First-principles data

We ran CCSD(T)//ωB97X-D3(BJ) on the gas-phase ion-pair formation e⁻ + TiOCl → TiCl⁺ + O⁻ + e⁻ (remark: not checked against measurements; some of this molecule's thresholds have a large triples correction) and found that its reaction threshold energy from thermochemistry at 0 K is 12.83 eV. When the gas-phase electron-impact dissociative ionization e + AlCl(NH3) → Al(NH3)⁺ + Cl + 2e is calculated with PBE0-D3(BJ)//ωB97X-D3(BJ) (remark: not checked against measurements), the reaction threshold energy from thermochemistry at 0 K is 10.10 eV. When the gas-phase dissociative ionization e⁻ + mmp → CH3OCH2C(CH3)2 + O⁺ + 2 e⁻ (parent molecule: 1-methoxy-2-methyl-2-propoxyl radical) is calculated with B2GP-PLYP-D3(BJ)//ωB97X-D3(BJ) (remark: not checked against measurements), the reaction threshold energy from thermochemistry at 0 K is 17.47 eV. We ran PBE0-D3(BJ)//ωB97X-D3(BJ) on dissociative electron attachment to gas-phase SbBr2(NH2) yielding SbBr(NH2)⁻ + Br (remark: not checked against measurements) and found that its reaction threshold energy from thermochemistry at 0 K is 1.43 eV. We ran ωB97M-V//ωB97X-D3(BJ) on dissociative electron attachment to gas-phase TeBr(NH2) yielding Te(NH2)⁻ + Br (remark: not checked against measurements) and found that its reaction threshold energy from thermochemistry at 0 K is 0.64 eV. We ran B2GP-PLYP-D3(BJ)//ωB97X-D3(BJ) on the gas-phase ion-pair formation e⁻ + pyridine → C5H4N⁺ (SMILES [c]1ccncc1) + H⁻ + e⁻ (remark: not checked against measurements) and found that its reaction threshold energy from thermochemistry at 0 K is 12.67 eV. When the Al(SiH3)Cl + Cl⁺ + 2e⁻ channel in the electron ionization of gas-phase Al(SiH3)Cl2 is calculated with PBE0-D3(BJ)//ωB97X-D3(BJ) (remark: not checked against measurements), the reaction threshold energy from thermochemistry at 0 K is 17.84 eV. When the gas-phase dissociative electron attachment e⁻ + Ru(EtCp)Me(CO) → RuMe(CO)⁻ + EtCp is calculated with ωB97M-V//ωB97X-D3(BJ) (remark: not checked against measurements; a ground state's spin is unsure), the reaction threshold energy from thermochemistry at 0 K is 2.70 eV. When the electron-induced dipolar dissociation of gaseous Si(SiH3)F into SiF⁺ and SiH3⁻ is calculated with B2GP-PLYP-D3(BJ)//ωB97X-D3(BJ) (remark: not checked against measurements), the reaction threshold energy from thermochemistry at 0 K is 8.43 eV. When the gas-phase dissociative ionization e⁻ + Ru(PhEt)(cod) → Ru(cod) + PhEt⁺ + 2 e⁻ (PhEt: ethylbenzene, cod: 1,5-cyclooctadiene) is calculated with r2SCAN-D4//ωB97X-D3(BJ) (remark: not checked against measurements), the reaction threshold energy from thermochemistry at 0 K is 10.98 eV. We ran B2GP-PLYP-D3(BJ)//ωB97X-D3(BJ) on the gas-phase dissociative ionization e⁻ + PH2(NMe2) → PH2⁺ + NMe2 + 2 e⁻ (remark: not checked against measurements) and found that its reaction threshold energy from thermochemistry at 0 K is 12.55 eV. We ran B2GP-PLYP-D3(BJ)//ωB97X-D3(BJ) on the gas-phase ion-pair formation e⁻ + SnCl2(AsH3) → SnCl2⁻ + AsH3⁺ + e⁻ (remark: not checked against measurements) and found that its reaction threshold energy from thermochemistry at 0 K is 8.51 eV.